CaAl₂SnO₆ in R3 by r²SCAN => B0 176 GPa
IrRhZnSi in F-43m by AM05 => formation energy from the elements -0.6 eV atom⁻¹
NbV₃Au₄ in I4/mmm by PBEsol+SOC => DOS near EF (about ±0.4 eV) 1.262 states/eV per atom
Sr₂Ir₂GaSi in P4mm by PET-OMAD-S (machine-learned potential) (remark: without LO-TO splitting) => highest Γ-point phonon frequency 360 cm^-1
Ba3SrHf2Se8 in C2 by PBEsol => average electronic part of the relative permittivity 5.642, directionally averaged long-wavelength refractive index 2.375
Sc₃ZrO in Pm-3m by r²SCAN => VRH Poisson's ratio 0.335, longitudinal sound velocity vl (polycrystalline) 5.647 km/s, polycrystalline transverse sound velocity 2.814 km/s, θD from the mean sound velocity 354.9 K
La₇Zn in Fm-3m by mBEEF => formation energy from the elements 0.0 eV atom⁻¹
Ta₂HfSi₆ in C222 by PET-OMat-S (machine-learned potential) => softest optical mode frequency at q = 0 (negative if unstable) 93.31 cm^-1
Nb₃Au in Cmmm by PBEsol => DOS near EF (about ±0.2 eV) 0.685 states/eV per atom, average band velocity magnitude at EF 4.659 10⁵ m/s, orientationally averaged unscreened plasma frequency 5.736 eV, direction-averaged ρλ 9.290 10⁻¹⁶ Ω m²
Cd₄ZnS₄Se in R3m by LDA => formation energy from the elements -0.7 eV atom⁻¹
GaBiSe in P21/m by r2SCAN+D3(BJ) => formation energy from the elements -0.4 eV atom⁻¹
YAu2Mg2 in I4/mmm, on the lattice of YAu2Al2 by PBEsol => ρ(300 K) 20 μΩ-cm